First-principles data

zircon-type TbAsO4 by r2SCAN => valence-band separation E_v1 − E_v2 0.00 eV
C4H4ClCuN2S [P-1] by r2SCAN+rVV10 => valence-band separation E_v1 − E_v2 0.00 eV
As2Te2S [R-3m] by r2SCAN+rVV10 => valence-band separation E_v1 − E_v2 0.50 eV
BeBrCl [Ima2] by r2SCAN+rVV10 => valence-band separation E_v1 − E_v2 0.20 eV